Calculated properties

crystal & space group & case & functional & remark & relaxation volume (charge -2, Fermi level at the valence band top) [Å³] & relaxation volume (charge -2, Fermi level at the conduction band bottom) [Å³] & slope of the formation energy with tensile biaxial strain in the (001) plane (charge -2, Fermi level at the valence band top) [meV/%] & slope of the formation energy with tensile strain under uniaxial stress along [100] (charge -2, Fermi level at the valence band top, minimum over orientations) [meV/%] & slope of the formation energy with tensile strain under uniaxial stress along [100] (charge -2, Fermi level at the valence band top, maximum over orientations) [meV/%] \\
\hline
wurtzite AlN & P63mc & Si on Al's site next to a vacancy of Al, in its lowest form at each charge & HSE & not checked against measurements & 1.9 & -12.1 & -312 & -130 & -99 \\